With hybrid DFT (HSE06), we obtain for the strontium indium phosphide SrInP in Pnma a calculated energy band gap of 0.24 eV.